Calculated properties

Compound & Space group & Method & Remark & Maximum local magnetic moment [μ_B] & net magnetization [T] & Magnitude of the spin polarization at the Fermi level [%] \\
\hline
NdHfAl2 & Pbcm & r2SCAN meta-GGA & 4f moments left out; the magnetic order is undecided & 0.11 & 0.04 & 20 \\